According to r2SCAN, KCu3Te3 in R-3, #148 has a bulk elastic modulus of 30 GPa.